DFT results

Calculations on BaSrTi2O6 (Cm) with GGA-PBE (remark: doubtful: it includes the strain energy of another functional's geometry) yield a ΔEf of -3.10 eV atom⁻¹. With r²SCAN, we obtain for rhombohedral Ga3Al2N5 (R3m) (+0.75% biaxial strain in the (0001) plane) an effective mass of electrons of 0.23 m₀. Calculations on rhombohedral MgHgZn3Se5 (R3m) with PBE+D3 (remark: doubtful: the cell isn't fully relaxed) yield a hole effective mass mh* harmonically averaged over directions of 0.214 m₀. Calculations on Pb8Se7Te (C2/m) (-2% biaxial strain in the (100) plane) with HSEsol yield a theoretical minimum direct band gap of 0.399 eV.